MACE-MPA-0 (machine-learned potential) predicts that MoSi2-type Au2Al has a formation energy of -0.31 eV/atom. In experiments on Au2Al (γ), the formation enthalpy is -104.7 kJ/mol.